With MS-PBEl, we obtain for the (111) surface of Mg6Ga2N in Fm-3m (19.8 Å film) a density of states within about 0.2 eV of the Fermi level of 0.393 states/eV per atom.